DFT results

With TPSS, we obtain for silver gallium sulfide (space group P3m1) a calculated bandgap of 0.94 eV. Measurements on AgGaS2 (chalcopyrite, I-42d) find a band gap of 2.55 eV.
Calculations on a thin film exposing the (100) face of CaIrP (~8 Å thick, indexed on the ordered crystal's axes, outermost Ca replaced by Ba) with HISS yield a N(E) within ~0.2 eV of E$_F$ of 0.302 states/eV per atom, a spin polarisation of the electronic states near the Fermi level of 29.93 % and a highest spin moment of any atom of 0.129 Bohr magnetons.
Calculations on the (110) surface of Ta8Sn (space group I4/mmm) (6.9 Å film) with DFT (LDA) (remark: doubtful: it includes the strain energy of another functional's geometry) yield a γ$_{surf}$ of 3.36 J/m2.
With HSE12s, we obtain for Ag substituting for W in WP2 (space group Cmc21) (8.33% Ag) (remark: doubtful: the average over energy may be far from the value at the Fermi level itself, and can even change the other way) a N(E) within ~0.4 eV of E$_F$ of 0.139 states/eV per atom.
Calculations on the (11-20) surface of Ti2Ta2Ru3Cu (space group R3m) (4.4 Å film) with DFT (r2SCAN) yield a N(E) within ~0.2 eV of E$_F$ of 0.937 states/eV per atom.
With DFT (LDA), we obtain for neutral v$_{Se}$ (site 1 of 3) in Mo$_4$S$_2$Se$_3$Te$_3$ (space group P1) (24-atom supercell, elemental reference states) (remark: doubtful: it includes the strain energy of another functional's geometry) a formation enthalpy of 3.23 eV.
With optB86b-vdW, we obtain for Ca3Cu4Si2 (space group C2/m) a N(E) within ~0.2 eV of E$_F$ of 0.418 states/eV per atom.
With DFT (PBEsol), we obtain for PbCdSn2Se4 (space group Pmmm) an E$_f$ of -0.47 eV atom⁻¹.